When a Ga atom (neighbours O at 1.81, 1.85, 1.98 and 2.30 Å; H at 1.66 Å; nearest metal In at 3.26 Å; 1.66 Å from the defect) at an O vacancy holding one H (charge -1; as H on metal; the missing O was bonded to 2 In, 1 Ga and 1 Zn; nearest metals Zn at 1.8 Å, Ga at 2.0 Å, In at 2.2 Å, In at 2.6 Å and In at 3.3 Å) in In-Ga-Zn oxide (amorphous, 3:2:1 metal atomic ratio) is calculated with DFT-r2SCAN (remark: such values missed their lab check; a learned potential made the glass; it may ionize in a larger cell; metals trap two of the electrons, and in HSE06 such forms are almost never as stable as charge +1; includes a lasting rearrangement of the glass), the NQCC C_Q for Ga-71 is -21.2 MHz and the asymmetry parameter η of the electric field gradient tensor is 0.80. We ran transition-state theory on r2SCAN+rVV10 on the reaction Si-H + H2S → Si-SH + H2 of one molecule with one Si-H bond in a-SiC:H (42 at.% H, Si40C44H60) (for a single site chosen for its low-energy transition state, bond length 1.49 Å, the Si under attack bound to 1 H and 3 C and the departing H to 1 Si) (remark: not checked against measurements; the glass is a bond-switching model; no tunnelling or back reaction) and found that its log₁₀ A (pre-exponential factor A in s⁻¹, with zero-point correction, 900 °C) is 12.7.